{"formula": "interstitial oxygen near the interface between amorphous Al2O3 and the underlying amorphous InGa3Zn2O8", "case": "1.2 Å into the amorphous Al2O3 from interface 2, bonded to 1 Ga + 1 O + 1 Zn at charge +2, bonded to 2 Al + 1 Zn at charge -2", "xc": "HISS", "remark": "one site in one model; the glass itself may hold the carrier; its depth differs with its charge; the same calculation in HSE06 missed its lab check", "Fermi level above the amorphous InGa3Zn2O8 VBM at which charge states +2 and +1 have equal formation energy [eV]": 0.88}